DFT results

compound & space group & case & lab value & functional & remark & result \\
\hline
TiNbO$_{4}$ & I$\bar{4}$m2 & - & - & PBEsol & - & magnetic moment 0.10 μB/atom \\
Mg2Ag5 & C2/m & - & - & PBE & - & volume 18.0 Å³/atom \\
diopside (CaMgSi$_{2}$O$_{6}$) & C2/c & Bi$_\text{Mg}$ center, 1 in every 4 substituted & - & mBJ & - & theoretical widest gap near the Fermi level 3.817 eV; theoretical gap between filled and empty levels 1.929 eV \\
Hf$_{2}$WTiC$_{4}$ & C2/m & - & - & PBE & - & lattice constant a 10.55 Å; lattice constant b 3.176 Å; lattice constant c 5.499 Å \\
AuCu$_{2}$Sn (001) & Cmcm & thickness t = 6.6 Å & - & PET-OMAD-S (machine-learned potential) & - & surface energy 0.92 J/m2 \\
Ta$_{2}$Si & I4/mcm & As$_\text{Si}$ center, 1 in every 8 substituted & - & SevenNet-0 (machine-learned potential) & - & substitution energy 0.55 eV \\
ZrTi$_{4}$N$_{5}$ (001) & Immm & thickness t = 15.1 Å & - & PBEsol & - & mean distance to the nearest neighbour 2.065 Å; distance between the film's outermost nuclei 13.60 Å; shortest distance between two atoms 1.970 Å \\
Zn2SSe & P-4m2 & neutral Li interstitial, 32-atom cell, from the pure elements & - & LDA & doubtful: it includes the strain energy of another functional's geometry & formation energy 0.05 eV \\
white tin (Sn) & - & (100) facet, thickness t = 17.5 Å & Sn (I41/amd): mean surface energy = 0.68 J/m² (at the melting point) & optB86b-vdW & doubtful: it includes the strain energy of another functional's geometry & surface energy 0.61 J/m2 \\
TaMoCo$_{3}$Ni$_{3}$ & Amm2 & vanadium substituting for tantalum, 1 in every 4 substituted & - & PBE & doubtful: it includes the strain energy of another functional's geometry & substitution energy 0.47 eV \\
InGa3P4 & R3m & S substituting for P (site 1 of 4), 6.25% S & - & PBEsol & - & lattice constant a 3.935 Å; lattice constant c 38.43 Å; mean distance from the doped site to its 4 nearest neighbours 2.464 Å; change in volume per atom 0.510 % \\
MgCd3O4 & Cmc21 & - & - & AM05 & - & hole mass (harmonic mean over directions) 0.442 m_e \\